DFT results

compound, system, method, remark, result
"wz-AlN:Ca,Ti with 16.7% Ca and 16.7% Ti as percentages of all cation sites", "Al32Ca8Ti8N48 SQS (one configuration), (0001) film strained biaxially by -1%, homogeneous +P to -P or reverse switching through the layered hexagonal structure", r2SCAN+rVV10, not checked against measurements, "ferroelectric switching barrier 404.0 meV per formula unit; reaction energy of polarization switching, E_final − E_initial, without dopant rearrangement -5.6 meV per formula unit; half the switched polarization along c 124.0 μC cm⁻²"
polar orthorhombic (Pca21) HfO2 with Be on 3.12% of the cation sites and compensating vacancies on 1.56% of the O sites, "film orientation (001), +2% biaxial strain, single quasi-random Hf31BeO63 supercell, lowest unconstrained path located for switching 32 formula units", r2SCAN+rVV10, not checked against measurements; the path passes a structure below both polar states, ferroelectric switching barrier 21.8 meV per formula unit
wurtzite BeO with Mg on 41.7% of the cation sites, "stress-free, one quasi-random Be28Mg20O48 cell, uniform polarization reversal through the layered hexagonal structure", r2SCAN+rVV10, not checked against measurements, "ferroelectric switching barrier 165.3 meV per formula unit; reaction energy of polarization switching, E_final − E_initial, without dopant rearrangement 2.3 meV per formula unit"
"wz-AlN:Be,Ti with 25% Be and 25% Ti as percentages of all cation sites", "cell relaxed to zero stress, single Al24Be12Ti12N48 SQS, all units switched together via the layered hexagonal phase", DFT (PBEsol), not checked against measurements, "ferroelectric switching barrier 74.8 meV per formula unit; reaction energy of polarization switching, E_final − E_initial, without dopant rearrangement 7.9 meV per formula unit; half the switched polarization along c 116.6 μC cm⁻²"
Si-doped polar orthorhombic (Pca2_1) Hf0.5Zr0.5O2 with Si on 3.12% of the cation sites and uncompensated vacancies on 3.12% of the O sites, "zero stress, one Zr16Hf15SiO62 SQS supercell, coherent switching, oxygen moving across the cation planes, Pbcm pathway", DFT (LDA), not checked against measurements, "ferroelectric switching barrier 138.7 meV per formula unit; reaction energy of polarization switching, E_final − E_initial, without dopant rearrangement 29.4 meV per formula unit; half the switched polarization along c 68.3 μC cm⁻²"
wz-Al0.67Sc0.33N with a cation-site Y concentration of 16.7%, "film orientation (0001), -2% biaxial strain, single quasi-random Al24Sc16Y8N48 supercell, lowest unconstrained path located for switching 48 formula units", HSE06 on r2SCAN+rVV10 geometries, not checked against measurements, ferroelectric switching barrier 51.3 meV per formula unit
"polar orthorhombic (space group No. 29) ZrO2 with Mg on 3.12% of cation sites, compensating V_O on 1.56% and uncompensated V_O on 3.12% of O sites", "zero stress, one Zr31MgO61 SQS supercell, coherent switching, oxygen moving across the cation planes, Pbcm pathway", DFT (PBEsol), not checked against measurements, "ferroelectric switching barrier 120.1 meV per formula unit; reaction energy of polarization switching, E_final − E_initial, without dopant rearrangement 14.1 meV per formula unit; half the switched polarization along c 65.7 μC cm⁻²"
polar orthorhombic (Pca21) Hf0.25Zr0.75O2 with Si on 3.12% of the cation sites, "stress-free, one quasi-random Zr24Hf7SiO64 cell, uniform polarization reversal with the polar and spacer layers swapping roles", r2SCAN+rVV10, not checked against measurements; another path to the same state is lower, ferroelectric switching barrier 76.9 meV per formula unit
polar orthorhombic (Pca21) HfO2 with S on 1.56% of the anion sites, "stress-free, Hf32O63S cell, uniform polarization reversal with oxygen crossing the cation planes, through Pbcm", r2SCAN+rVV10, not checked against measurements, "ferroelectric switching barrier 147.7 meV per formula unit; reaction energy of polarization switching, E_final − E_initial, without dopant rearrangement 0.1 meV per formula unit; half the switched polarization along c 65.3 μC cm⁻²"
polar orthorhombic (Pca21) HfO2 with Ba on 6.25% of the cation sites and compensating vacancies on 3.12% of the O sites, "film orientation (001), +2% biaxial strain, single quasi-random Hf30Ba2O62 supercell, lowest unconstrained path located for switching 32 formula units", DFT (PBEsol), not checked against measurements, ferroelectric switching barrier 25.1 meV per formula unit
polar orthorhombic ZrO2 (space group Pca2_1) with 3.12% of the cations replaced by Y and 1.56% of the anions replaced by H, "zero stress, one Zr31YO63H SQS supercell, coherent switching, oxygen moving across the cation planes, Pbcm pathway", DFT (r2SCAN), not checked against measurements, "ferroelectric switching barrier 140.1 meV per formula unit; reaction energy of polarization switching, E_final − E_initial, without dopant rearrangement 0.0 meV per formula unit; half the switched polarization along c 67.4 μC cm⁻²"
"wz-GaN:Ca,Nb with 16.7% Ca and 8.33% Nb as percentages of all cation sites", "cell relaxed to zero stress, single Ga36Ca8Nb4N48 SQS, lowest-energy polarization inversion path found with no imposed uniformity, 48 f.u.", DFT (r2SCAN), not checked against measurements, ferroelectric switching barrier 80.7 meV per formula unit
polar orthorhombic (Pca21) HfO2 with Sr on 6.25% of the cation sites and compensating vacancies on 3.12% of the O sites, "film orientation (001), +2% biaxial strain, single quasi-random Hf30Sr2O62 supercell, lowest unconstrained path located for switching 32 formula units", DFT (r2SCAN), not checked against measurements; the path passes a structure below both polar states, ferroelectric switching barrier 29.5 meV per formula unit
"aluminum-substituted ZrO2 in the polar oIII phase (Pca2_1, 12.5 cat.% dopant aggregated on neighboring cation sites, compensated by V_O on 3.12% of the O sublattice)", "zero stress, Zr28Al4O62 supercell, lowest-energy unconstrained polarization switching path found for 32 formula units", HSE06 on r2SCAN+rVV10 geometries, not checked against measurements, ferroelectric switching barrier 25.4 meV per formula unit
"Y,W-codoped polar orthorhombic Hf0.5Zr0.5O2 (Pca2₁) with 12.5% Y and 6.25% W on the cation sites", "cell relaxed to zero stress, single Hf13Zr13Y4W2O64 SQS, lowest-energy polarization inversion path found with no imposed uniformity, 32 f.u.", r2SCAN+rVV10, not checked against measurements, ferroelectric switching barrier 18.8 meV per formula unit
polar orthorhombic (Pca21) HfO2 with La on 6.25% of the cation sites and compensating vacancies on 1.56% of the O sites, "uniform switching with polar-spacer interchange, (001) film, ε_biax = -3%, one quasirandom Hf30La2O63 cell", r2SCAN+rVV10, not checked against measurements, "ferroelectric switching barrier 89.8 meV per formula unit; reaction energy of polarization switching, E_final − E_initial, without dopant rearrangement 48.6 meV per formula unit; half the switched polarization along c 58.9 μC cm⁻²"
"Ca,W-codoped polar orthorhombic ZrO2 (Pca2₁) with 3.12% Ca and 3.12% W on the cation sites", "zero external stress, one special quasi-random Zr30CaWO64 cell, domain-wall-free switching with interchange of the spacer and polar layers", DFT (r2SCAN), not checked against measurements, "ferroelectric switching barrier 30.4 meV per formula unit; reaction energy of polarization switching, E_final − E_initial, without dopant rearrangement 0.0 meV per formula unit; half the switched polarization along c 50.1 μC cm⁻²"
wurtzite AlN with Mg on 16.7% of the cation sites and Zr on 16.7% of the cation sites, "(0001) film at +1% biaxial strain, one quasi-random Al32Mg8Zr8N48 cell, uniform polarization reversal through the layered hexagonal structure", DFT (LDA), not checked against measurements, "ferroelectric switching barrier 158.0 meV per formula unit; reaction energy of polarization switching, E_final − E_initial, without dopant rearrangement -6.7 meV per formula unit; half the switched polarization along c 107.1 μC cm⁻²"
"wz-GaN:Be,Sn with 4.17% Be and 4.17% Sn as percentages of all cation sites", "cell relaxed to zero stress, single Ga44Be2Sn2N48 SQS, lowest-energy polarization inversion path found with no imposed uniformity, 48 f.u.", DFT (PBEsol), not checked against measurements, ferroelectric switching barrier 108.6 meV per formula unit
"polar orthorhombic ZrO2 (S.G. 29, Pca21), 1.56% O site vacancies, uncompensated", "(111) film at 0% biaxial strain, Zr32O63 cell, lowest unconstrained path found for polarization reversal in 32 formula units", HSE06 on r2SCAN+rVV10 geometries, not checked against measurements; a path that begins at a vacancy wasn't tried, ferroelectric switching barrier 38.5 meV per formula unit
wz-GaN with a cation-site Gd concentration of 33.3%, "Ga32Gd16N48 SQS (one configuration), (0001) film strained biaxially by +3%, homogeneous +P to -P or reverse switching through the layered hexagonal structure", DFT (LDA), not checked against measurements, "ferroelectric switching barrier 237.5 meV per formula unit; reaction energy of polarization switching, E_final − E_initial, without dopant rearrangement -0.4 meV per formula unit"
"wz-AlN:Mg,Si with 16.7% Mg and 16.7% Si as percentages of all cation sites", "film orientation (0001), +1% biaxial strain, single quasi-random Al32Mg8Si8N48 supercell, lowest unconstrained path located for switching 48 formula units", HSE06 on r2SCAN+rVV10 geometries, not checked against measurements, ferroelectric switching barrier 87.5 meV per formula unit
polar orthorhombic (Pca21) Hf0.5Zr0.5O2 with La on 6.25% of the cation sites and Ta on 6.25% of the cation sites, "(001) film at +2% biaxial strain, one quasi-random Hf14Zr14La2Ta2O64 cell, lowest unconstrained path found for polarization reversal in 32 formula units", DFT (LDA), not checked against measurements; the path passes a structure below both polar states; its saddle is one of uniform reversal, ferroelectric switching barrier 19.2 meV per formula unit
polar orthorhombic (Pca21) HfO2 with Ca on 6.25% of the cation sites and compensating vacancies on 3.12% of the O sites, "film orientation (111), 0% biaxial strain, single quasi-random Hf30Ca2O62 supercell, lowest unconstrained path located for switching 32 formula units", DFT (PBEsol), not checked against measurements, ferroelectric switching barrier 29.2 meV per formula unit